At the mBEEF level, ordered Mg0.6Zn0.4Te (#119) (+2.25% [001] uniaxial strain, lateral dimensions fixed) shows a stress along the uniaxial loading direction (positive for tension) of 1.386 GPa.
At the r²SCAN level, C1 Hf1 N3 Zr3 (#156) shows a density of states within about 0.2 eV of the Fermi energy of 0.256 states/eV per atom.